* amorphous InGaZnO4 (cooled at 270 K/ps), O atom (neighbours Ga at 1.86 Å (which has 4 O), In at 2.12 Å (5 O), In at 2.13 Å (3 O); 2.79 Å from the defect) at an O vacancy holding one H (charge 0; as H on metal; the missing O was bonded to 2 In, 1 Ga and 1 Zn; nearest metals Ga at 1.8 Å, Zn at 1.8 Å, In at 2.3 Å, In at 3.5 Å and In at 3.6 Å): r²SCAN (remark: not checked against measurements; a learned potential made the glass; this form is never the stable one in HSE06) isotropic ¹⁷O hyperfine coupling -35.4 MHz, principal ¹⁷O hyperfine value (smallest in size) -25.3 MHz, principal ¹⁷O hyperfine value (middle in size) -25.8 MHz, principal ¹⁷O hyperfine value (largest in size) -55.2 MHz
* dissociative attachment process e + XeF2 → F⁻ + XeF in the gas phase: r²SCAN-D4//ωB97X-D3(BJ) (remark: not checked against measurements) thermochemical threshold energy at 0 K -0.96 eV
* amorphous Si3N4 with 4.3 NH2 and 4.3 NH per nm², reaction N-H* + SiMe3(NEt2) → N-SiMe3* + HNEt2 (SiMe3(NEt2) = (diethylamino)trimethylsilane), 1.16 nm² cell: HSE06-D3(BJ)//r²SCAN+rVV10 (remark: not checked against measurements; its edge-sharing tetrahedra may be unusually reactive; one patch of a glass that a learned potential made; the slab has a lower form) reaction energy (from the separated reactants to the adsorbed products) -1.16 eV, reaction energy (from the separated reactants to the separated products) -0.50 eV, reaction energy (from the separated reactants to the separated products, with the surface annealed) -0.62 eV, desorption energy of the gaseous product 0.66 eV
* ZnO(0001) (wurtzite, hydroxylated, 5.6 bridging OH/nm²), C atom (in C2H5Zn; bonded to 2 H, C and Zn) of the adsorbed product of the step O-H* + ZnEt2 → O-ZnEt* + C2H6, adsorbate coverage of 0.92 per nm²: PBEsol ΔSCF on r²SCAN+rVV10 geometries (remark: not checked against measurements; the slab has an unscreened polarization field; the product may have lower forms) core-level C 1s binding-energy shift (relative to C bonded to 2 H, C and Zn in gaseous ZnEt2) -2.32 eV
* pristine Ru(0001), reaction HfCp(NMe2)3 → C11H22HfN3* + H* (by C-H scission; HfCp(NMe2)3 = (cyclopentadienyl)tris(dimethylamido)hafnium) at a full inhibitor layer of (dimethylamino)trimethylsilane (bound by SiMe3(NMe2) → SiC5H14N* + ½ H2; 1.9 per nm²), in-plane cell area 1.57 nm², pressure of the gas 10 Pa: transition-state theory on rev-vdW-DF2//r²SCAN+rVV10 (remark: not checked against measurements; an unconfirmed saddle; the inhibitors move aside, over an unknown barrier; with estimated vibrations) Arrhenius activation energy of the reaction from the adsorbed state (250 °C) 0.49 eV, log10 of the rate constant of the reaction from the adsorbed state in s⁻¹ (250 °C) 3.6, log10 of the reverse rate constant in s⁻¹ (250 °C) 2.7, log10 of the reaction probability per collision (250 °C) -15.8
* peroxide state of self-trapped holes (charge +2) in amorphous Ga-Zn oxide with cation ratio Ga:Zn = 1:5, in a few-Å radius around an O site at the VB edge, original nearest neighbors Zn 1.89 Å, Zn 1.90 Å, Zn 1.92 Å: r²SCAN (remark: a learned potential made the glass; not checked against measurements, and a related check on crystals missed; one site in one model; the holes would rather be in the valence band) transition level below conduction band (+2/0) 1.65 eV, transition level above valence band (+2/0) -0.26 eV
* dissociation of adsorbed AlHI into adsorbed AlI and H on Cu(111): rev-vdW-DF2 Al-H distance in the transition state (breaking bond) 1.92 Å, magnitude of the transition state's imaginary frequency (rigid slab) 223 cm-1, net Bader charge on the adsorbate in the transition state 0.54 e, zero-point correction to the forward barrier -0.03 eV
* TiAs2 [Pnnm], structure optimized with r2SCAN, axes chosen so that b > a > c: HSE ballistic conductance per area (across the (001) plane) 0.101 ×10¹⁵ S/m², ballistic conductance per area (across the (100) plane) 0.0707 ×10¹⁵ S/m², ballistic conductance per area (across the (010) plane) 0.132 ×10¹⁵ S/m², ballistic conductance per area (across the (110) plane) 0.0936 ×10¹⁵ S/m², ballistic conductance per area (across the (101) plane) 0.101 ×10¹⁵ S/m², ballistic conductance per area (across the (011) plane) 0.105 ×10¹⁵ S/m²
* H at the Σ3(110) twist GB in bcc Mo, interstitial, 4.75 solute atoms/nm²: r²SCAN shortest H-Mo distance 1.96 Å, Bader charge of the H solute -0.49 e, expansion normal to the boundary, relative to the clean one 0.07 Å
* amorphous SiO2 with 4.1 OH per nm², reaction O-H* + MoO2Cl2 → O-MoO2Cl* + HCl at a full inhibitor layer of butylphosphonic acid (bound by BuPO3H2 + OH* → PC4H10O3* + H2O; 3.4 per nm²), less one molecule per cell,, 1.45 nm² cell: HSE06-D3(BJ)//r²SCAN+rVV10 (remark: not checked against measurements; one patch of a glass that a learned potential made; the separated products may be too high; the slab has a lower form) reaction energy (from the separated reactants to the separated products) -0.47 eV
* amorphous InGaZnO_x (In/Ga/Zn molar ratio 2/1/1), In atom (bonded to 6 O at 2.14 to 2.27 Å), defect-free, melt-quenched sample 6: r²SCAN (remark: such values missed their lab check, which had only other elements; a learned potential made the glass) quadrupole coupling C_Q of ¹¹⁵In 98 MHz, field-gradient asymmetry η 0.36
* the reaction AlH3(N(CH3)3)* → AlH3* + N(CH3)3* on Al-terminated θ-CuAl2(001) precovered with 2.2 acac per nm², 1.83 nm² cell, acac: acetylacetonate: r²SCAN+rVV10//rev-vdW-DF2 (remark: the same calculation in rev-vdW-DF2 missed its lab check on clean surfaces' barriers; the layer has a lower arrangement that the search missed; the surface itself rearranges; the layer rearranges into a higher form than its reference, and a lower one may exist; only an estimate, as no saddle converged) energy of the transition state relative to the gas-phase reactant -0.36 eV
* rutile TiO2 [P42/mnm], Fe on Ti's site, charge -2, spin 2, about D2h symmetry, nucleus: O with 2 Ti at 1.86 Å and 1 Fe at 2.10 Å, 2.1 Å from the atom with the most spin, mean of 4 alike: HSE principal ¹⁷O hyperfine value (smallest in size) -7.32 MHz, principal ¹⁷O hyperfine value (middle in size) -8.33 MHz, principal ¹⁷O hyperfine value (largest in size) -12.3 MHz, core-polarization part of the isotropic ¹⁷O hyperfine coupling 0.95 MHz
* pristine m-HfO2(001), ordered monolayer of the sulfonic acid C8H18O3S (R-SO3H → RSO3* + H*, R = octyl, H* on a surface anion), 3.79 molecules/nm², 1 per cell: r²SCAN+rVV10 on rev-vdW-DF2 geometries (remark: this kind of calculation missed its lab check; such changes were mostly too negative) change in work function on coating (the step in the vacuum level, with no band bending) -1.27 eV
* gas-phase reaction BBr3(OMe2) → BBr3 + Me2O: a collision-limit estimate on CCSD(T)//PBE0-D3(BJ) (remark: not checked against measurements) log10 of an upper bound on the high-pressure rate constant in s⁻¹ (200 °C) 11.4, log10 of an upper bound on the high-pressure rate constant in s⁻¹ (300 °C) 12.6
* polar orthorhombic (Pca21) ZrO2 with Y on 12.5% of the cation sites and Mo on 6.25% of the cation sites, fully relaxed, single Zr26Y4Mo2O64 SQS: HSE (remark: not checked against measurements) lattice constant a 5.335 Å, lattice constant b 5.096 Å, lattice constant c 5.116 Å
* α-B2O3 [P3121]: rev-vdW-DF2 (remark: has imaginary modes) highest phonon frequency, without LO-TO splitting 1466 cm-1, zero-point energy 0.129 eV/atom, vibrational entropy at 298 K per mole of formula units 56.8 J/(mol K)
* clean Si(001)-(2×1), reaction Si3H8(g) → SiH(SiH3)2* + H* (dissociative adsorption) at the two atoms of one dimer (bare Si and bare Si), lateral cell area of 2.36 nm²: rev-vdW-DF2//r²SCAN+rVV10 (remark: not checked against measurements) adsorption energy before reaction (negative if bound) -0.78 eV, reaction energy (from the separated reactants to the product) -2.50 eV
* 2×1-reconstructed Ge(100) with each dimer atom terminated by one H, reaction Ge-H* + WF6 → Ge-WF5* + HF (ligand exchange on a hydrogen-ended surface), lateral cell area of 1.28 nm²: r²SCAN+rVV10 (remark: not checked against measurements) adsorption energy before reaction (negative if bound) -0.35 eV, reaction energy (from the separated reactants to the separated products) 0.86 eV, reaction energy (from the separated reactants to the adsorbed products, before desorption) 0.61 eV, desorption energy of the gaseous product 0.25 eV
* La-substituted wurtzite Al0.83Sc0.17N (2.08% cation-site substitution), zero stress, single Al39Sc8LaN48 SQS, homogeneous polarization switching via the nonpolar h-BN-like phase: GGA-PBEsol (remark: the same calculation in r2SCAN+rVV10 missed its lab check; real films switch at far lower fields) intrinsic coercive field from the path's steepest slope (forward) 17.8 MV/cm, intrinsic coercive field from the path's steepest slope (backward) 18.2 MV/cm
* hcp Ru(11-20) capped with a thin melt-quenched TaN layer, layer coverage 45 nm⁻², mean over 2 configurations, surface supercell area 80 Å²: PBEsol + Boltzmann transport (remark: the same calculation in r2SCAN missed its lab check; a learned potential made the layer) diffuseness 1 - p of electron scattering (share of drift momentum lost, 0 if specular) 0.723, added resistivity times thickness per surface of a thick film (averaged over current directions) 5.59 μΩ cm nm, added resistivity times thickness per surface of a thick film (current along [0001]) 3.11 μΩ cm nm, added resistivity times thickness per surface of a thick film (current along [1-100]) 8.08 μΩ cm nm
* gas-phase reaction BiH2(OtBu) → BiH + tBuOH: transition-state theory on ωB97M-V//PBE0-D3(BJ) (remark: not checked against measurements; the products need a change of spin) log10 of the high-pressure rate constant in s⁻¹ (200 °C) -3.6, log10 of the high-pressure rate constant in s⁻¹ (300 °C) -0.7, log10 of the high-pressure rate constant in s⁻¹ (400 °C) 1.4
* the sublimation 1/2 Ga2(C5H8N3)2(Me)4(s) → GaC7H14N3(g) (C5H8N3 has SMILES C1CN2CC[N-]C2=N1), molecular crystal, space group P-1, 2 formula units per primitive cell, hypothetical packing copied from the Al analogue, an ordered model of a disordered crystal: rev-vdW-DF2 (remark: this method missed its lab check on differences between like compounds; this functional's sublimation energies depend on the pseudopotentials) static sublimation energy (no vibrations) 192.2 kJ/mol, sublimation enthalpy at 298 K (estimated as the static energy minus 2RT) 187.3 kJ/mol
* PdP2 [C2/c]: RPBE//rev-vdW-DF2 (remark: not checked against measurements; counts from a falsely ferromagnetic state of an element) harmonic enthalpy of formation at 298 K (from solid Pd and black phosphorus) -0.451 eV/atom
* RhCl(PF3)(ads) → RhCl(ads) + PF3(ads) on I-covered Rh(111), initial I coverage 4.0 atoms nm⁻², lateral cell area: 1.01 nm²: harmonic transition-state theory on optB88-vdW//rev-vdW-DF2 (remark: the same calculation in rev-vdW-DF2 missed its lab check on clean surfaces' barriers; the barrier may be too high, as the path starts above the reactants' lowest state) log10 of the forward rate constant in s⁻¹ (200 °C) 0.2, log10 of the forward rate constant in s⁻¹ (300 °C) 2.3, log10 of the forward rate constant in s⁻¹ (400 °C) 3.7, log10 of the backward rate constant in s⁻¹ (300 °C, per site at unit coverages) 1.2
* pristine W(110), WCl5 adsorbed, slab cell with a surface area of 1.13 nm²: optB88-vdW//r²SCAN+rVV10 (remark: not checked against measurements; a lower, reacted state exists) molecular adsorption energy (negative if bound) -5.49 eV
* amorphous InGaZnO_x (In/Ga/Zn molar ratio 1/2/1), Ga atom (bonded to 5 O; 3.82 Å from the defect) at interstitial H (charge +1; as a hydroxyl; nearest metals Ga at 2.4 Å, Ga at 2.4 Å, Ga at 2.7 Å, Ga at 2.8 Å and Ga at 3.2 Å): r²SCAN (remark: such values missed their lab check; a learned potential made the glass; includes a lasting rearrangement of the glass) quadrupole coupling C_Q of ⁷¹Ga 16.5 MHz, field-gradient asymmetry η 0.78
* aqueous cleavage of the Hf-O bond of Hf(OH)3-OTi(OH)3 (a cluster model of doped or mixed HfO2) by HF with H3O⁺, extra explicit H2O: 3, etchant: 1 mol/L, preassociated, pathway: metal binds incoming ligand first: ωB97M-V/C-PCM//B3LYP-D4 (remark: this method missed its lab check; includes the metal's uptake of water; the metal may hold too few waters; forms with a further bridge, which can be much lower, were left out) Gibbs energy of the reactant complex relative to the separated reactants (25 °C) -118.3 kJ/mol, Gibbs energy of the first transition state relative to the separated reactants (Hf-F forms, 25 °C) -70.9 kJ/mol, Gibbs energy of the first intermediate relative to the separated reactants (with the bond whole and a new group other than water on the metal, 25 °C) -151.8 kJ/mol, Gibbs energy of the second intermediate relative to the separated reactants (with the bond whole and a new group other than water on the metal, 25 °C) -93.7 kJ/mol, Gibbs energy of the product complex relative to the separated reactants (25 °C) -103.2 kJ/mol
* Y-substituted wurtzite Al0.75Sc0.25N (8.33% cation-site substitution), cell and ions relaxed to zero stress, one Al32Sc12Y4N48 SQS cell, single ferroelectric domain: HSE (remark: not checked against measurements) piezoelectric constant e33 2.40 C/m², piezoelectric constant e31 -0.73 C/m², piezoelectric constant e15 -0.29 C/m², piezoelectric constant e31,f of a clamped film -2.13 C/m²
* gaseous AlMe(NMe3), name: methyl(trimethylamine)aluminium: ωB97M-V without VV10//ωB97X-D3(BJ) (remark: not checked against measurements) mean static electronic polarizability 17.2 Å³
* Y-substituted wurtzite Ga0.75Sc0.25N (8.33% cation-site substitution), zero stress, single Ga32Sc12Y4N48 SQS, homogeneous polarization switching via the nonpolar h-BN-like phase: HSE06 on r²SCAN+rVV10 geometries (remark: not checked against measurements) switching barrier 226.4 meV per formula unit
* reaction SiClOCH(CH2N(CH3)2)(CH3)* → SiOCH(CH2N(CH3)2)(CH3)* + Cl* on Ni/Si-terminated NiSi(010) (axes b < a < c): harmonic transition-state theory on optB88-vdW//rev-vdW-DF2 (remark: the same calculation in rev-vdW-DF2 missed its lab check on barriers; the surface itself rearranges) log10 of the forward rate constant in s⁻¹ (200 °C) 8.4, log10 of the forward rate constant in s⁻¹ (300 °C) 9.1, log10 of the forward rate constant in s⁻¹ (400 °C) 9.6, log10 of the backward rate constant in s⁻¹ (300 °C, per site at unit coverages) 7.9